First-principles data

The ligand transfer F* + SiHCl(CH3)2 → Cl* + SiHF(CH3)2, which hands Cl to the added Zn atom (originally bonded to 5 F) on ZnF₂(110) slab with one more ZnF₂ unit (1.65 nm^2 surface supercell) was studied in transition-state theory on RPBE//r2SCAN+rVV10 (remark: r2SCAN+rVV10 missed its lab check on barriers), where its log10 of the rate constant of crossing the barrier in s⁻¹ (from the adsorbed state, 150 °C) equals 2.2, its log10 of the rate constant of crossing the barrier in s⁻¹ (from the adsorbed state, 250 °C) equals 4.2 and its log10 of the rate constant of crossing the barrier in s⁻¹ (from the adsorbed state, 350 °C) equals 5.6. The band of the O-H stretch of OH bonded to Al (one mode per cell) at the reacting site after the step O-H* + HfCl4 → O-HfCl3* + HCl on hydroxylated α-Al₂O₃(11̄02) with terminal and bridging OH densities of 4.1 and 4.1 nm⁻² (supercell cross-section 1.2 nm²) was studied in r2SCAN+rVV10 (remark: such values missed their lab check in r2SCAN+rVV10; the product may have lower forms), where its harmonic wavenumber equals 3869 cm-1, its anharmonic wavenumber (Morse estimate) equals 3683 cm-1 and its harmonic wavenumber with D in place of H equals 2818 cm-1. Within r2SCAN on HSE06 geometries, the W_C defect in C (Fd3̄m) (charge -1, spin 1/2, about D2d symmetry, nucleus: C with 4 C at 1.53 to 1.55 Å, 4.38 Å from the atom with the most spin, mean of 4 alike) is found to have a net spin on the atom (in its Voronoi cell) of 0.001 electrons. Within r²SCAN, a perfect crystal of C11b MoSi2 (0 K tensile loading normal to (103), laterally clamped and unsheared, slip excluded by the minimal cell, tension-positive convention) is found to have a normal stress (at 0% strain) of 0.0 GPa, a normal stress (at 3% strain) of 13.8 GPa, a normal stress (at 6% strain) of 24.6 GPa, a normal stress (at 9% strain) of 32.6 GPa, a normal stress (at 12% strain) of 37.8 GPa and a normal stress (at 15% strain) of 40.4 GPa. Within PBEsol ΔSCF on r2SCAN+rVV10 geometries, a surface Hf atom (bonded to 5 F and 2 O, and to O of the adsorbate; 1.0 Å below the adsorbate-free surface's top heavy atom) beside intact adsorbed SiMe3(OMe) on monoclinic HfO₂ (1̄11) surface after fluorination (18.3 × 10¹⁴ F atoms/cm²) (adsorbate coverage of 0.76 per nm²) (remark: its lab check passed, but had no case like this; the surface is metastable, as it has a lower form; its calibration, in a metal, may not carry over; a bond of the surface opens; less sure, as electrons probably drifted into a level that the hole pulls down; less sure for a transition metal in a compound) is found to have a core-level Hf 4f7/2 binding energy (from the vacuum level of the adsorbate-free surface, calibrated to one measured line) of 25.21 eV. the surface reaction CHCHCHCHCCHCH_ads → CHCHCCHCHCHC_ads + H_ads on single-crystal Rh(100) was studied in RPBE//rev-vdW-DF2, where its activation barrier from the adsorbed reactant equals 0.64 eV. Within harmonic transition-state theory on r2SCAN+rVV10//rev-vdW-DF2, the reaction ZrCpCl3* → ZrCpCl2* + Cl* on Si-terminated ZrSi2(021) (axes c < a < b) (remark: the same calculation in rev-vdW-DF2 missed its lab check on barriers; the barrier may be too low, as DFT didn't follow the whole path) is found to have a log10 of the forward rate constant in s⁻¹ (200 °C) of 11.5, a log10 of the forward rate constant in s⁻¹ (300 °C) of 11.7, a log10 of the forward rate constant in s⁻¹ (400 °C) of 11.9, a log10 of the backward rate constant in s⁻¹ (300 °C, per site at unit coverages) of 2.2 and a log10 of the reaction probability per collision from the gas (300 °C) of 0.0. Within HSE06 on r2SCAN geometries, an O atom (bonded to 3 In and 1 Ga; 2.80 Å from the defect) at an O vacancy (charge 0; the missing O was bonded to 3 In and 1 Ga; nearest metals Ga at 1.5 Å, In at 2.2 Å, In at 2.2 Å, In at 2.8 Å and In at 3.6 Å) in amorphous InGaZnO_x (In/Ga/Zn molar ratio 10/1/1) (remark: such values missed their lab check; a learned potential made the glass; the structure isn't a minimum in HSE06; includes a lasting rearrangement of the glass) is found to have a quadrupole coupling C_Q of ¹⁷O of 2.32 MHz. An O atom (neighbours Ga at 1.76 Å (which has 3 O), In at 2.06 Å (6 O), Zn at 2.17 Å (5 O); 3.11 Å from the defect) at an O vacancy (charge +2; the missing O was bonded to 2 In and 2 Ga; nearest metals Ga at 2.4 Å, In at 2.5 Å, Ga at 2.6 Å, In at 2.9 Å and In at 3.6 Å) in amorphous InGaZnO_x (In/Ga/Zn molar ratio 2/3/1) (broadening of 1 eV, energy axis shifted so the ZnO peak matches experiment) was studied in LAK with a full core hole on r2SCAN geometries (remark: not checked against measurements; a learned potential made the glass), where its peak cross-section of the O K-edge absorption (1st of 5 peaks) equals 0.40 Mb, its peak cross-section of the O K-edge absorption (2nd of 5 peaks) equals 0.76 Mb, its peak cross-section of the O K-edge absorption (3rd of 5 peaks) equals 0.76 Mb, its peak cross-section of the O K-edge absorption (4th of 5 peaks) equals 0.79 Mb and its peak cross-section of the O K-edge absorption (5th of 5 peaks) equals 0.44 Mb. A Nᵢ-C_Si pair in Si-I (spin-polarized, total moment 0 μB at charge state +1 and 1 μB at charge state 0) was studied in r²SCAN (remark: other motions may carry the capture; the carrier changes its orbital on the way; such barriers missed their lab check, and real ones can be far lower), where its Marcus capture barrier (electron capture at charge +1) equals 0.25 eV. the gas-phase addition MoO2Cl2 + HF → MoO(OH)Cl2F was studied in ωB97X-D3(BJ), where its H-F distance (broken bond, in the product) equals 4.16 Å, its H-F Mayer bond order (broken bond, in the product) equals 0.00, its Mo-F distance (new bond in the product) equals 1.85 Å, its Mo-F Mayer bond order (new bond in the product) equals 0.90, its H-O distance (new bond in the product) equals 0.97 Å and its H-O Mayer bond order (new bond in the product) equals 0.93. Within r2SCAN molecular dynamics, the recoil ejection of AlF from the surface of pristine Al(110) after an uptake of 2.2 F atoms nm⁻² (2.483 eV center-of-mass recoil of AlF along the outward normal, with its Al atom 1.67 Å below the highest atom and 7 Al-Al bonds to the substrate, cell area 0.90 nm², T = 0 K, one trajectory) is found to have a largest displacement in the slab (as the AlF comes clear) of 0.16 Å. A Cl atom (in Cl2P; bonded to P, and to Zr of the surface; one of 2 alike) of reacted PCl3 (split into Cl2P (on O and Zr) and Cl (on Zr)) on bare monoclinic-phase ZrO₂ (1̄11) substrate (adsorbate coverage of 0.75 per nm²) was studied in r2SCAN+rVV10 (remark: other products may be lower), where its bond length Cl-P equals 2.18 Å, its bond length Cl-Zr (to the surface) equals 2.88 Å and its height above the adsorbate-free surface's top heavy atom equals 1.6 Å. Within HSE06 on r2SCAN geometries, an O atom (bonded to 4 Zn; 2.78 Å from the defect) at an O vacancy with one H 2.3 Å away (charge -1; as H on metal; the missing O was bonded to 1 In and 4 Zn; the metals nearest to the vacant site are Zn at 1.5 Å, Zn at 1.7 Å, Zn at 2.0 Å, Zn at 2.4 Å and In at 2.4 Å) in amorphous In-Zn oxide (In:Zn = 1:5) (remark: such values missed their lab check; a learned potential made the glass; it may ionize in a larger cell; metals trap two of the electrons, and in HSE06 such forms are almost never as stable as charge +1) is found to have a quadrupole coupling C_Q of ¹⁷O of 3.90 MHz. Within HSE06 on r2SCAN+rVV10 geometries, (Be, Ti)-codoped w-AlN with Be on 12.5% and Ti on 12.5% of cation sites (0 GPa, one Al₃₆Be₆Ti₆N₄₈ quasirandom supercell, lowest of the unconstrained ferroelectric switching paths found, 48 formula units) is found to have a calculated band gap (at the transition state) of 2.7 eV. O/Ir(100) with 13.6 O atoms nm⁻² adsorbed on the originally clean surface (1.18 nm^2 surface supercell) was studied in rev-vdW-DF2//r2SCAN+rVV10 (remark: r2SCAN+rVV10 missed its lab check on level shifts), where its work function equals 7.49 eV and its change in work function from the unmodified surface equals 1.68 eV.